Simulation summary

Within r2SCAN meta-GGA, Ti2Fe3Sb2 [R3m] (remark: without LO-TO splitting) is found to have a highest optical phonon frequency at Γ of 267 cm⁻¹.
Within r2SCAN meta-GGA, Li2B2S5 [Cmcm] (remark: without LO-TO splitting) is found to have a highest optical phonon frequency at Γ of 972 cm⁻¹.
Bi₄Ba₈H₂O [No. 139] was studied in r2SCAN+rVV10 (remark: has imaginary modes; without LO-TO splitting), where its highest optical phonon frequency at Γ equals 851 cm⁻¹.
NaNpO₅C [No. 31] was studied in r2SCAN meta-GGA (remark: without LO-TO splitting), where its highest optical phonon frequency at Γ equals 1508 cm⁻¹.
Sc₃AsO₇ [No. 20] was studied in r2SCAN meta-GGA (remark: without LO-TO splitting), where its highest optical phonon frequency at Γ equals 872 cm⁻¹.
WYO₄ [No. 65] was studied in r2SCAN+U (remark: without LO-TO splitting), where its highest optical phonon frequency at Γ equals 828 cm⁻¹.
Rh₂ZnSe₄ [No. 227] was studied in r2SCAN meta-GGA (remark: without LO-TO splitting), where its highest optical phonon frequency at Γ equals 271 cm⁻¹.
Within r2SCAN+U, Ca2ZrMoO6 [P21/c] (remark: without LO-TO splitting) is found to have a highest optical phonon frequency at Γ of 777 cm⁻¹.